Computed values

When the tantalum niobium nitride TaNb<sub>5</sub>N<sub>6</sub> [No. 174] is calculated with DFT-PBEsol, the energy of mixing from TaN and NbN in the P-62m structure is -2.460 meV/atom.